crystal & symmetry & system & theory & remark & result & experiment \\
\hline
TaGe2 (tantalum digermanide) & No. 180 & (0001) surface plane, 9.1 Å thick film & optB88-vdW & - & calculated bandgap 0.0 eV & bulk TaGe2 (C40, P6222): band gap = 0 eV (a metal, no gap) \\
Nb2Ti2CN3 & No. 139 & - & r2SCAN & - & average DOS within approximately ±0.4 eV of the Fermi level 0.400 states/eV per atom; energy of mixing ΔE_mix (reference states: NbTiN2 and NbTiC2, both in space group P4/mmm) -14.01 meV/atom & - \\
Ni2GeSi & No. 25 & - & MACE-MPA-0 (machine-learned potential) & - & Hill shear modulus 54.74 GPa; Young's modulus (Voigt–Reuss–Hill average) 147.1 GPa; c11 169.9 GPa; c12 145.2 GPa; c13 112.1 GPa; c33 384.7 GPa & - \\
CaCuP(11-20) surface & No. 194 & 8.1 Å thick film & PBE & - & specific surface energy 1.0 J/m² & - \\
Si4SnGe3 & No. 215 & - & GFN1-xTB (tight binding) & - & volume 24 Å^3/atom & - \\
1T-HfS2 & P-3m1 & sheet, 2 layers & PBE0@PBE & - & calculated bandgap 2.8 eV & HfS2 (P-3m1): band gap = 1.96 eV (n-type) \\
Ca2SnO4 & Pbam & (010) surface, 14.5 Å film & PBEsol & - & mean NN distance 2.137 Å; separation of the film's two opposite outermost atomic planes 13.28 Å; smallest interatomic separation 2.028 Å & - \\
CoFe(11-20) surface & No. 187 & 8.7 Å thick film & r2SCAN & doubtful & DOS spin polarization near EF -44.81 % & - \\
Y2Hf2ZrTi3 & Fmm2 & - & PW91 & doubtful: it includes the strain energy of another functional's geometry & formation energy per atom 0.1 eV atom⁻¹ & - \\
C54 titanium disilicide(1 0 0) surface & No. 70 & 4.8 Å thick film & PBE & - & average DOS within approximately ±0.2 eV of the Fermi level 0.699 states/eV per atom & - \\
MoAsBr & - & sheet & HSEsol & - & calculated largest energy gap near the Fermi level 1.509 eV; calculated E_LUMO − E_HOMO 1.509 eV & - \\
Cd4HgS5(11-20) surface & No. 160 & 4.1 Å thick film & r2SCAN & - & electron affinity χ 3.9 eV & - \\
SnPtS2Se2 & No. 6 & 2D sheet, 1-layer slab & GLLB-SC & - & harmonic mean of the directional hole effective masses 0.441 m_0 & - \\
NbWSi4(0 1 0) surface & No. 11 & 6.9 Å thick film & PBE & - & workfunction 4.3 eV & - \\
TaAs (tantalum arsenide) & No. 109 & (1 0 0) surface plane, 5.1 Å thick film & HSEsol & doubtful: the step to a band edge, which was taken from another method's bands, may not hold here & workfunction 4.7 eV & - \\
WMoAl10 & P312 & Pb substituting for Al (site 1 of 5), 10% Pb & PBE & - & unit-cell parameter a 5.043 Å; cell parameter along the c axis 9.027 Å; average distance from the dopant site to its 12 nearest neighbors 2.923 Å; relative change in volume per atom 7.042 % & - \\